First-principles data

Within HSE06 hybrid DFT, tetragonal TaFeRh2 (P4/mmm, #123) is found to have a calculated E_gap of 0.00 eV.
Within r2SCAN meta-GGA, trigonal cesium hafnium bromide (P-3m1, #164) (remark: without LO-TO splitting) is found to have a highest optical phonon frequency at Γ of 200 1/cm.
tetragonal Ni4CuAl3 (P4/mmm, #123) was studied in r2SCAN+rVV10 (remark: doubtful: it includes the strain energy of another functional's geometry), where its ΔHf equals -0.52 eV/atom.
Within LAK, rhombohedral CdLa2SiO6 (R-3, #148) (at the lattice parameters of MgLa2SiO6) is found to have a calculated E_gap of 5.20 eV.